Computed values

Formula  Space group  Functional  Energy of formation [eV per atom]
Ti2CuAg3  P-6m2  r2SCAN meta-GGA  0.09
ordered Mg0.5Cd0.5Se  I-42d, no. 122  GGA-PBEsol  -0.89